First-principles data

At the PBE level, TiZrSn₂O₆ (R3m, No. 160) shows a calculated direct gap Eg,dir of 2.288 eV. At the HSE06@PBE level, ZnPbO₂ (P3m1, No. 156) (pressurized to 0.5 GPa) shows a calculated direct gap Eg,dir of 2.417 eV. At the LDA level, Sb₂Se₂Te (R3̄m, No. 166) (biaxial ε∥ = -1%, (0001) plane) (remark: doubtful: the gap is so narrow that the bands may be crossed or inverted) shows a calculated direct gap Eg,dir of 0.092 eV. According to PBE, SnOS (P2₁3, No. 198) (uniaxial [110] strain of +3%, laterally clamped) (remark: doubtful: the gap is so narrow that the bands may be crossed or inverted) has a calculated direct gap Eg,dir of 0.177 eV.